First-principles data

BTi₂ (space group Fd3̄m, #227), with the lattice vectors of Ti₂C | WC | density of states within about 0.4 eV of the Fermi energy: 0.898 states/eV per atom
ordered Sn₀.₅Si₀.₅C (space group P3m1, #156) | PBEsol | hole effective mass m_h* harmonically averaged over directions: 0.512 m_e | isotropic shear modulus μ (Hill approximation): 117.6 GPa | VRH Young's modulus: 286.6 GPa | second-order elastic constant C11: 340.4 GPa | second-order elastic constant C12: 93.12 GPa
F₅Nb (space group I4/m, #87) | PBE+D3(BJ) (remark: doubtful) | electron band mass: 3.29 m_e
ordered In₀.₅Ga₀.₅As (space group P3m1, #156), under biaxial strain of +0.8% in the (0001) plane | r2SCAN (remark: without LO-TO splitting) | top zone-centre optical mode: 258 cm^-1